C in Fd-3m, O on C's site next to O on C's site, charge -2, C2h symmetry by RPBE at r2SCAN's lattice => average O–C distance over 2 neighbors for the second of the defect's two O atoms 1.372 angstrom, mean O–C distance (one O of the defect pair to 2 C neighbours) 1.372 angstrom